Computed values

Sb(OH)2Br (Fmm2) by optB86b-vdW -> formation enthalpy -0.88 eV per atom
ScAl2Si2 (P-3m1) by DFT-PBEsol -> formation enthalpy -0.32 eV per atom